First-principles data

formula & symmetry & case & functional & remark & result \\
\hline
hexagonal NiTaGe & P$\bar{6}$m2 & - & HSE06 hybrid DFT & - & density of states within about 0.2 eV of the Fermi energy 0.322 states/eV per atom; average Fermi velocity 3.967 10⁵ m/s \\
cubic CuRh & Pm$\bar{3}$m & - & HSE12 & - & density of states within about 0.2 eV of the Fermi energy 0.394 states/eV per atom; spin polarization around the Fermi energy -66.06 %; shear modulus (VRH average) 68.20 GPa; E$_{VRH}$ 183.2 GPa; elastic stiffness coefficient c$_{11}$ 220.1 GPa; elastic stiffness coefficient c$_{12}$ 182.4 GPa \\
rhombohedral AgMg$_3$Ba$_2$ & R$\bar{3}$m & - & N12 & - & density of states within about 0.2 eV of the Fermi energy 0.948 states/eV per atom \\
monoclinic NbTa$_2$CN$_2$ & Pm & - & MS-PBEl & - & density of states within about 0.2 eV of the Fermi energy 0.219 states/eV per atom \\
tetragonal RuW & P4$_2$/mmc & - & r2SCAN meta-GGA & - & density of states within about 0.2 eV of the Fermi energy 1.150 states/eV per atom \\
cubic Ni$_5$V & F$\bar{4}$3m & - & r²SCAN+rVV10 & - & density of states within about 0.2 eV of the Fermi energy 0.756 states/eV per atom \\
HfRhPt & Imm2 & on the lattice of TaRhPt & LDA (VWN) & - & density of states within about 0.2 eV of the Fermi energy 0.833 states/eV per atom; average Fermi velocity 3.371 10⁵ m/s \\
LaRuIrB2 & I-4m2 & on the lattice of LaRuCoB2 & HSE12s & - & density of states within about 0.2 eV of the Fermi energy 0.185 states/eV per atom \\
anti-rutile Ti$_2$N & - & - & r2SCAN meta-GGA & - & density of states within about 0.2 eV of the Fermi energy 0.458 states/eV per atom \\
CuAl & Cmme & on the lattice of AgAl & DFT (PBEsol) & doubtful & density of states within about 0.2 eV of the Fermi energy 0.343 states/eV per atom \\
rhombohedral Bi$_2$N & R$\bar{3}$m & - & MVS & - & density of states within about 0.2 eV of the Fermi energy 0.498 states/eV per atom \\
rhombohedral Rh$_4$Pt$_3$Ir & R$\bar{3}$m & under 4.5 GPa pressure & mBEEF & - & density of states within about 0.2 eV of the Fermi energy 1.306 states/eV per atom \\
tetragonal Ir$_2$ZrCa & P4/mmm & -1.5% biaxial strain parallel to (001) & r2SCAN meta-GGA & doubtful & density of states within about 0.2 eV of the Fermi energy 0.337 states/eV per atom; average Fermi velocity 6.777 10⁵ m/s \\
tetragonal Ga$_2$Au$_2$Ba & I4/mmm & - & HSE12 & - & density of states within about 0.2 eV of the Fermi energy 0.428 states/eV per atom \\
cubic RuMoVTi & F$\bar{4}$3m & in the TiVMoCo lattice & M06-SX & - & density of states within about 0.2 eV of the Fermi energy 0.543 states/eV per atom; average Fermi velocity 6.108 10⁵ m/s \\
trigonal Lu$_3$SeS$_2$ & P$\bar{3}$m1 & - & GAM & - & density of states within about 0.2 eV of the Fermi energy 0.502 states/eV per atom \\
Hf2ZrVN4 & Pmm2 & - & DFT (PBEsol) & - & density of states within about 0.2 eV of the Fermi energy 0.454 states/eV per atom; shear modulus (VRH average) 147.5 GPa; E$_{VRH}$ 375.6 GPa; ν (Hill average) 0.273; longitudinal sound speed in the polycrystalline material 6.658 km/s; v$_t$ (polycrystal) 3.720 km/s \\
orthorhombic Al$_4$ZnRu$_3$ & Pmmm & - & HSEsol & - & density of states within about 0.2 eV of the Fermi energy 0.251 states/eV per atom \\
tetragonal AuCuPdTi & I$\bar{4}$m2 & - & PBEsol+SOC & - & density of states within about 0.2 eV of the Fermi energy 0.772 states/eV per atom; highest spin magnetic moment among all atomic sites 0.296 μ_B; largest orbital moment magnitude on any atom 0.052 μ_B \\
HfMo2N2 & Immm & - & MS-B86bl & - & density of states within about 0.2 eV of the Fermi energy 0.467 states/eV per atom \\
monoclinic MoAs$_2$ & C2/m & - & mBEEF & - & density of states within about 0.2 eV of the Fermi energy 0.278 states/eV per atom \\
trigonal VMoS$_3$Te & P3m1 & - & SCAN+rVV10 & - & density of states within about 0.2 eV of the Fermi energy 0.133 states/eV per atom; spin polarization around the Fermi energy -55.09 %; highest spin magnetic moment among all atomic sites 0.898 μ_B \\
rhombohedral Ga$_4$P$_3$As & R$\bar{3}$m & in the In$_4$P$_3$As lattice & DFT (PBEsol) & - & density of states within about 0.2 eV of the Fermi energy 0.504 states/eV per atom \\
tetragonal RuMo$_2$ & I4/mmm & in the Ta$_2$Ru lattice & rMS-RPBEl & - & density of states within about 0.2 eV of the Fermi energy 1.240 states/eV per atom; average Fermi velocity 4.013 10⁵ m/s \\